r²SCAN on HSE06 geometries gives the Mo interstitial (Mo(i)) in GaN (charge +1, spin 1/2, about C3v symmetry, nucleus: Ga with 4 N at 1.92 to 2.00 Å and 1 Mo at 2.69 Å, 2.69 Å from the atom with the most spin, mean of 3 alike) (remark: the sign means little, as η is near 1) an e²qQ/h for ⁶⁹Ga of -14.8 MHz.